Computed values

Q: What does r2SCAN meta-GGA give for Al_Ru substitutional defect in amorphous Ru$_{72}$B$_{28}$ (mean across local environments, one per site) (remark: not checked against measurements; a learned potential made the glass; sites were chosen for an easy hop of the host's atom)?
A: The vacancy exchange barrier with a neighboring Ru vacancy is 0.36 eV.

Task: estimate the r2SCAN meta-GGA result for Cu_Ru substitutional defect in amorphous Ru$_{37}$Ta$_{37}$N$_{26}$ (mean across local environments, one per site) (remark: not checked against measurements; a learned potential made the glass; only 2 sites gave a value; sites were chosen for an easy hop of the host's atom).
Answer: vacancy exchange barrier with a neighboring Ru vacancy 0.78 eV

Q: What does r2SCAN meta-GGA give for Au_Ru substitutional defect in amorphous Ru$_{37}$Ta$_{37}$N$_{26}$ (mean across local environments, one per site) (remark: not checked against measurements; a learned potential made the glass; only 1 site gave a value; sites were chosen for an easy hop of the host's atom)?
A: The vacancy exchange barrier with a neighboring Ru vacancy is 0.16 eV and the relative activation energy for vacancy hopping vs Ru (barrier difference less binding) is -0.84 eV.

Task: estimate the r2SCAN meta-GGA result for Ir_Ru substitutional defect in amorphous Ru$_{37}$Ta$_{37}$N$_{26}$ (mean across local environments, one per site) (remark: not checked against measurements; a learned potential made the glass; only 2 sites gave a value; sites were chosen for an easy hop of the host's atom).
Answer: vacancy exchange barrier with a neighboring Ru vacancy 1.56 eV